Simulation summary

aqueous reaction HF + H16Si10 (SMILES [SiH2]1[SiH]2[SiH2][SiH]3[SiH2][SiH]1[SiH2][SiH]([SiH2]2)[SiH2]3) → H17FSi10 (SMILES F[SiH]1[SiH2][SiH]2[SiH2][SiH]([SiH3])[SiH2][SiH]([SiH2]1)[SiH2]2), 1 M undissociated species in pure water, implicit solvent only; LC-ωPBE-D3(BJ)/SMD//B3LYP-D4 (remark: checked against only a few measurements; the continuum hydrates HF too weakly); Gibbs energy of reaction at 25 °C -38.6 kJ/mol
aqueous-phase reaction between H₂O₂ and GeHF(SiH₃)₂ forming H₂O and GeHF(SiH₃)(OSiH₃), 1 M undissociated species in pure water, implicit solvent only; r²SCAN-D4/SMD//B3LYP-D4 (remark: checked against only a few measurements); Gibbs energy of reaction at 25 °C -435.0 kJ/mol
aqueous-phase reaction between H₂O and InCl₂(PH₂)(H₂O) forming PH₃ and InCl₂(OH)(H₂O), 1 M undissociated species in pure water, implicit solvent only; PBE0-D3(BJ)/SMD//B3LYP-D4 (remark: checked against only a few measurements); Gibbs energy of reaction at 25 °C 42.5 kJ/mol
aqueous-phase reaction between HF and B(OH)₂(OB(OH)₂) producing BF(OH)₂ and B(OH)₃, 1 M undissociated species in pure water, implicit solvent only; r²SCAN-D4/SMD//B3LYP-D4 (remark: ωB97M-V favors borates' fluorination far too much, to judge by measurements; the continuum hydrates HF too weakly); Gibbs energy of reaction at 25 °C -35.3 kJ/mol
aqueous-phase reaction between CH₃C(O)OOH and SiH₂(GeH₃)₂ forming CH₃COOH and SiH(OH)(GeH₃)₂, 1 M undissociated species in pure water, implicit solvent only; ωB97M-V/SMD//B3LYP-D4 (remark: checked against only a few measurements); Gibbs energy of reaction at 25 °C -405.0 kJ/mol; electronic energy of reaction -413.1 kJ/mol
aqueous-phase reaction between CH₃C(O)OOH and SiH₂(OH)(SiH₂OH) forming CH₃COOH and SiH₂(OH)(OSiH₂OH), 1 M undissociated species in pure water, implicit solvent only; ωB97M-V/C-PCM//B3LYP-D4 (remark: checked against only a few measurements); Gibbs energy of reaction at 25 °C -574.4 kJ/mol
the aqueous reaction Si(CH3)3(OSiH3) + H2O → Si(OH)(CH3)3 + SiH3(OH), undissociated molecules at 1 mol/L in pure water, no explicit solvent; ωB97M-V/C-PCM//B3LYP-D4 (remark: checked against only a few measurements); Gibbs energy of reaction at 25 °C 8.1 kJ/mol
aqueous-phase reaction between HCl and Ge(OH)₃(OGeF₃) forming GeF₃Cl and Ge(OH)₄, 1 M undissociated species in pure water, implicit solvent only; r²SCAN-D4/SMD//B3LYP-D4 (remark: checked against only a few measurements); Gibbs energy of reaction at 25 °C -22.2 kJ/mol
aqueous-phase reaction between SiF₃(NHSiH₃) and H₂O forming SiH₃(NH₂) and SiF₃(OH), 1 M undissociated species in pure water, implicit solvent only; ωB97M-V/C-PCM//B3LYP-D4 (remark: checked against only a few measurements); Gibbs energy of reaction at 25 °C -35.9 kJ/mol
aqueous-phase reaction between SiHF₂(SiH₃) and H₂O₂ forming H₂O and SiF₂(OH)(SiH₃), 1 M undissociated species in pure water, implicit solvent only; DLPNO-CCSD(T)/CBS//B3LYP-D4 plus ωB97M-V/SMD solvation (remark: checked against only a few measurements); Gibbs energy of reaction at 25 °C -466.6 kJ/mol
aqueous-phase reaction between HF and SiF(OSiH₃)₃ forming SiF₂(OSiH₃)₂ and SiH₃(OH), 1 M undissociated species in pure water, implicit solvent only; DLPNO-CCSD(T)/CBS//B3LYP-D4 plus ωB97M-V/SMD solvation (remark: checked against only a few measurements; the continuum hydrates HF too weakly); Gibbs energy of reaction at 25 °C -23.1 kJ/mol
aqueous-phase reaction between H₂O₂ and GeH₂F(GeH₃) forming H₂O and GeHF(OH)(GeH₃), 1 M undissociated species in pure water, implicit solvent only; DLPNO-CCSD(T)/CBS//B3LYP-D4 plus ωB97M-V/SMD solvation (remark: checked against only a few measurements); Gibbs energy of reaction at 25 °C -386.0 kJ/mol
aqueous-phase reaction between CH₃C(O)OOH and Ge(OH)₂(SiH₃)₂ forming CH₃COOH and Ge(OH)₂(SiH₃)(OSiH₃), 1 M undissociated species in pure water, implicit solvent only; LC-ωPBE-D3(BJ)/SMD//B3LYP-D4 (remark: checked against only a few measurements); Gibbs energy of reaction at 25 °C -454.0 kJ/mol
aqueous-phase reaction between SiH₂F(SiH₃) and H₂O forming SiH₂F(OH) and SiH₄, 1 M undissociated species in pure water, implicit solvent only; PBE0-D3(BJ)/SMD//B3LYP-D4 (remark: checked against only a few measurements); Gibbs energy of reaction at 25 °C -100.6 kJ/mol
aqueous-phase reaction between HF and Si(OH)₃(OP(O)(OH)₂) producing H₃PO₄ and SiF(OH)₃, 1 M undissociated species in pure water, implicit solvent only; DLPNO-CCSD(T)/CBS//B3LYP-D4 plus ωB97M-V/SMD solvation (remark: checked against only a few measurements; the continuum hydrates HF too weakly); Gibbs energy of reaction at 25 °C -40.9 kJ/mol
aqueous-phase reaction between HCl and Ti(OH)₃(NH₂) forming NH₃ and TiCl(OH)₃, 1 M undissociated species in pure water, implicit solvent only; DLPNO-CCSD(T)/CBS//B3LYP-D4 plus ωB97M-V/SMD solvation (remark: checked against only a few measurements); Gibbs energy of reaction at 25 °C -21.1 kJ/mol
aqueous-phase reaction between HF and Hf(OH)₃(OHf(OH)₃) producing HfF(OH)₃ and Hf(OH)₄, 1 M undissociated species in pure water, implicit solvent only; LC-ωPBE-D3(BJ)/SMD//B3LYP-D4 (remark: checked against only a few measurements; the continuum hydrates HF too weakly); Gibbs energy of reaction at 25 °C -52.9 kJ/mol
aqueous-phase reaction between HF and Si(OH)₃(OHf(OH)₃) producing Si(OH)₄ and HfF(OH)₃, 1 M undissociated species in pure water, implicit solvent only; r²SCAN-D4/SMD//B3LYP-D4 (remark: checked against only a few measurements; the continuum hydrates HF too weakly); Gibbs energy of reaction at 25 °C -43.3 kJ/mol
transformation of Ge(OH)₃(OGeF(OH)₂) into P(O)(OH)₂(OGeF(OH)₂) by aqueous H₃PO₄ with Ge(OH)₄ as the by-product, 1 M undissociated species in pure water, implicit solvent only; DLPNO-CCSD(T)/CBS//B3LYP-D4 plus ωB97M-V/SMD solvation (remark: checked against only a few measurements); Gibbs energy of reaction at 25 °C 3.0 kJ/mol
HCl + Y(OH)₂(OYCl₂(H₂O))(H₂O) → YCl₃(H₂O) + Y(OH)₃(H₂O) in aqueous solution, 1 M undissociated species in pure water, implicit solvent only; PBE0-D3(BJ)/SMD//B3LYP-D4 (remark: checked against only a few measurements); Gibbs energy of reaction at 25 °C -19.0 kJ/mol
NH₂OH + Ga(OH)₂(OGa(OH)₂(H₂O))(H₂O) → Ga(OH)₂(ONH₂)(H₂O) + Ga(OH)₃(H₂O) in aqueous solution, 1 M undissociated species in pure water, implicit solvent only; LC-ωPBE-D3(BJ)/SMD//B3LYP-D4 (remark: checked against only a few measurements); Gibbs energy of reaction at 25 °C 14.8 kJ/mol
reaction H₃PO₄ + Si(OH)(OSiH₃)₂(NHSiH₃) → SiH₃(NH₂) + Si(OH)(OSiH₃)₂(OP(O)(OH)₂) in water, 1 M undissociated species in pure water, implicit solvent only; r²SCAN-D4/SMD//B3LYP-D4 (remark: checked against only a few measurements); Gibbs energy of reaction at 25 °C -32.3 kJ/mol
H₂O + Sc(OH)₂(OScF(OH)(H₂O))(H₂O) → ScF(OH)₂(H₂O) + Sc(OH)₃(H₂O) in aqueous solution, 1 M undissociated species in pure water, implicit solvent only; ωB97M-V/C-PCM//B3LYP-D4 (remark: checked against only a few measurements); Gibbs energy of reaction at 25 °C 42.6 kJ/mol
the aqueous reaction H15FSi10 (SMILES F[Si]12[SiH2][SiH]3[SiH2][SiH]([SiH2][SiH]([SiH2]3)[SiH2]1)[SiH2]2) + H2O2 → H15FOSi10 (SMILES F[Si]12O[SiH2][SiH]3[SiH2][SiH]([SiH2][SiH]([SiH2]3)[SiH2]1)[SiH2]2) + H2O, undissociated molecules at 1 mol/L in pure water, no explicit solvent; PBE0-D3(BJ)/SMD//B3LYP-D4 (remark: checked against only a few measurements); Gibbs energy of reaction at 25 °C -473.5 kJ/mol
aqueous-phase reaction between CH₃C(O)OOH and GeH(OH)(GeH₃)₂ forming CH₃COOH and GeH(OH)(GeH₃)(OGeH₃), 1 M undissociated species in pure water, implicit solvent only; r²SCAN-D4/SMD//B3LYP-D4 (remark: checked against only a few measurements); Gibbs energy of reaction at 25 °C -354.6 kJ/mol
conversion of H₃PO₄ and SiH(OH)(SiH₃)₂ to P(O)(OH)₂(OSiH(OH)(SiH₃)) and SiH₄ in aqueous medium, 1 M undissociated species in pure water, implicit solvent only; ωB97M-V/C-PCM//B3LYP-D4 (remark: checked against only a few measurements); Gibbs energy of reaction at 25 °C -107.5 kJ/mol
the aqueous reaction H2O2 + GeH(OH)(GeH3)2 → H2O + GeH(OH)(GeH3)(OGeH3), undissociated molecules at 1 mol/L in pure water, no explicit solvent; ωB97M-V/C-PCM//B3LYP-D4 (remark: checked against only a few measurements); Gibbs energy of reaction at 25 °C -362.1 kJ/mol
the aqueous reaction SiH(OH)(CH3)(SiH3) + H2O2 → Si(OH)2(CH3)(SiH3) + H2O, undissociated molecules at 1 mol/L in pure water, no explicit solvent; ωB97M-V/C-PCM//B3LYP-D4 (remark: checked against only a few measurements); Gibbs energy of reaction at 25 °C -438.8 kJ/mol
aqueous-phase reaction between CH₃C(O)OOH and SiH(SiH₃)₂(OSiH₃) forming CH₃COOH and SiH(SiH₃)(OSiH₃)₂, 1 M undissociated species in pure water, implicit solvent only; DLPNO-CCSD(T)/CBS//B3LYP-D4 plus ωB97M-V/SMD solvation (remark: checked against only a few measurements); Gibbs energy of reaction at 25 °C -537.8 kJ/mol
aqueous-phase reaction between CH₃C(O)OOH and SiH(GeH₃)₃ forming CH₃COOH and Si(OH)(GeH₃)₃, 1 M undissociated species in pure water, implicit solvent only; LC-ωPBE-D3(BJ)/SMD//B3LYP-D4 (remark: checked against only a few measurements); Gibbs energy of reaction at 25 °C -401.4 kJ/mol
aqueous-phase reaction between CH₃C(O)OOH and GeH₂(OH)(SiH₃) forming CH₃COOH and GeH₂(OH)(OSiH₃), 1 M undissociated species in pure water, implicit solvent only; LC-ωPBE-D3(BJ)/SMD//B3LYP-D4 (remark: checked against only a few measurements); Gibbs energy of reaction at 25 °C -448.9 kJ/mol
aqueous-phase reaction between SiF(GeH₃)₃ and H₂O forming SiF(OH)(GeH₃)₂ and GeH₄, 1 M undissociated species in pure water, implicit solvent only; ωB97M-V/C-PCM//B3LYP-D4 (remark: checked against only a few measurements); Gibbs energy of reaction at 25 °C -93.2 kJ/mol